Calculated properties

With r²SCAN, we obtain for Th impurity at the Σ5 (210)[001] symmetric tilt grain boundary in face-centered cubic Ir (segregation site: most open Ir, boundary area per solute atom = 0.83 nm²) (remark: this method missed its lab check) a segregation energy from a substitutional site in bulk Ir (negative if bound) of -3.05 eV.